Calculations on an F atom (bonded to 3 La of the surface; F-surface La 2.36 to 2.98 Å) of reacted XeF2 (split into Xe (on La) and 2 × F (on La)) on adsorbate-free hexagonal La2O3(0001) (coverage = 0.83/nm2) with r2SCAN on r2SCAN+rVV10 geometries (remark: other products may be lower; a little less sure, as it converged slowly) yield a final-state Bader charge of F, including the core-hole charge of -0.03 e and a core-hole-induced increase in the adsorbate's Bader electron count (overestimates CT) of 0.20.